crystal  space group  case  method  result  measured
CsAg2BiS3  P21/c  (110) surface  r2SCAN+rVV10  surface energy σ 0.35 J m⁻²  -
Rh2CdGe  P4/mmm  (101) surface  DFT-r2SCAN  surface energy σ 1.37 J m⁻²  -
(10-2)-oriented TiSeBr surface  P2_1/m  -  r2SCAN+rVV10  surface energy σ 0.35 J m⁻²  -
CrB-type NbB  Cmcm  dilute Zn solute  DFT-r2SCAN  solution energy of Zn on the Nb site 2.28 eV; enthalpy of solution of Zn substituting for Nb at the solubility limit 2.28 eV; change in supercell volume on replacing one niobium atom with zinc -1.8 Å3; Eb(Zn_Nb–vacancy) 0.62 eV  -
Cd2Ge2SbP3  C2  -  DFT-HSE06  computed smallest direct band-gap energy Eg,dir 1.08 eV  -
ReOs  P-6m2  -  DFT-r2SCAN  elastic shear modulus 250 GPa; Young's modulus 625 GPa  -
high-temperature clinoenstatite (magnesium metasilicate)  -  -  DFT-HSE06  computed band gap 6.58 eV  MgSiO3 (enstatite, Pbca): band gap = 8.8 eV (300 K, normal-incidence specular reflectance)
NdBiAl2O6  R3  -  DFT-HSE06  cell volume per atom 10.7 Å³/atom  -